DFT results

At the r²SCAN-D4/SMD//B3LYP-D4 level, the aqueous cleavage of the Zn-O bond of Zn(OH)(H2O)2-OGa(OH)2(H2O) (a cluster model of an oxide of In, Ga, Zn or Sn, such as IGZO or ITO) by water (3 further explicit waters, in pure water, hydrolysis) (remark: this method missed its lab check; the change with temperature is unreliable; the metal has fewer neighbors than in many solids, so may react far more easily than its film; the metal may hold too few waters; ωB97M-V's barriers on metals are below measured ones; forms with a further bridge, which can be much lower, were left out) shows a decadic logarithm of the Eyring–Polanyi rate per bond in s⁻¹ at 80 °C in neat water of 8.0 and a decadic logarithm of the Eyring–Polanyi rate per bond in s⁻¹ at 160 °C in neat water of 7.8.
At the ωB97M-V/C-PCM//B3LYP-D4 level, the aqueous cleavage of the Si-O bond of SiF3-OAs(OH)2 (a cluster model of arsenic-doped oxide) by HF with H3O⁺ (3 further explicit waters, etchant at 1 mol/L, its parts already together, associative path) (remark: this method missed its lab check; the change with temperature is unreliable) shows a log₁₀(k$_{TST}$/s⁻¹) per bond (80 °C, [preassociated etchant] = 1 M) of 4.9.